First-principles data

With r2SCAN+rVV10, we obtain for a neutral Al vacancy defect (VAl) in La2AlTe in Cmcm (Al-rich chemical potentials) a defect formation energy of 1.93 eV.